Simulation summary

Au2PSe in R-3m
functional: DFT-HSE06
formation energy: 0.24 eV/atom

intermetallic MnCoAl$_2$ in P4/mmm
functional: WC
formation energy: -0.39 eV/atom

intermetallic Nb$_2$CuAl$_3$ in R$\bar{3}$m
functional: DFT-HSE06
formation energy: -0.49 eV/atom

Rb$_2$CuAuCl$_2$Br$_4$ in I4/mmm
functional: DFT-PBEsol
formation energy: -1.07 eV/atom

Pb$_2$Sn$_2$Se$_3$Te in Amm2
functional: rVV10
formation energy: -0.45 eV/atom

tin titanium selenide (Sn$_2$TiSe$_6$) in P$\bar{3}$1m
functional: DFT-r2SCAN
remark: doubtful: it includes the strain energy of another functional's geometry
formation energy: -0.65 eV/atom

Ac$_2$NOCl in P3m1
functional: SevenNet-l3i5 (machine-learned potential)
formation energy: -2.37 eV/atom

Cs$_2$K$_3$AuO$_2$Te in P$\bar{4}$m2
functional: TM
formation energy: -1.03 eV/atom

C8H9N3O2Se2 in P-1
functional: DFT-r2SCAN
remark: doubtful: it includes the strain energy of another functional's geometry
formation energy: -0.04 eV/atom

NiZnSi$_6$N$_6$ in Fm$\bar{3}$m
functional: PET-OMat-S (machine-learned potential)
formation energy: 1.00 eV/atom

WNb$_2$S$_3$Se$_3$ in P3m1
functional: HSE06+D3(BJ)
remark: doubtful: it includes the strain energy of another functional's geometry
formation energy: -0.84 eV/atom

MnFe3PtPd in Pmm2
functional: PET-OMat-S (machine-learned potential)
formation energy: -0.05 eV/atom

LiHTe in Pmc2$_1$
functional: DFT-PBEsol
formation energy: -0.39 eV/atom

ZnSiP$_2$ in Aem2
functional: DFT-PBEsol
formation energy: -0.28 eV/atom
experimental value: ZnSiP2 (I-42d): formation enthalpy = -123.9 kJ/mol

CaZrP2O8 in C2/m
functional: RPA@r2SCAN
formation energy: -2.99 eV/atom

manganese ruthenium germanide (MnRu$_3$Ge$_4$) in R3
functional: PET-OMat-S (machine-learned potential)
formation energy: -0.22 eV/atom

intermetallic VPd$_4$Au$_3$ in Fmmm
functional: vdW-DF2
remark: doubtful: it includes the strain energy of another functional's geometry
formation energy: -0.02 eV/atom

HfZr$_3$Co$_4$Pt$_4$In$_4$ in P$\bar{4}$3m
functional: DFT (LDA)
remark: doubtful: it includes the strain energy of another functional's geometry
formation energy: -0.52 eV/atom

ytterbium silver mercury germanide (Yb$_3$Ag$_2$HgGe$_3$) in Cm
functional: SevenNet-l3i5 (machine-learned potential)
formation energy: -0.51 eV/atom

Cu$_3$AgHf$_2$S$_4$Se$_2$ in P1
functional: PET-OMat-S (machine-learned potential)
formation energy: -0.69 eV/atom

intermetallic YIrAl$_6$ in P4/mmm
functional: vdW-DF2
formation energy: -0.56 eV/atom

Ge$_2$Cu$_3$ZnO$_6$ in P4mm
functional: r2SCAN+rVV10
formation energy: -0.81 eV/atom

molybdenum platinum nickel silicide (MoPt$_3$NiSi$_7$) in Pmm2
functional: MS2
remark: doubtful: it includes the strain energy of another functional's geometry
formation energy: -0.17 eV/atom

NiCu4 in P42/m
functional: MACE-MPA-0 (machine-learned potential)
formation energy: 0.01 eV/atom